First-principles data

[PBE] Ni2GeSi (P21/c): lattice parameter along the a axis = 6.702 angstrom, lattice constant b = 5.791 angstrom, lattice constant c = 5.354 angstrom, crystal density = 6.972 g/cm3, mean nearest-neighbour distance = 2.320 angstrom, β angle of the conventional unit cell = 90.04 deg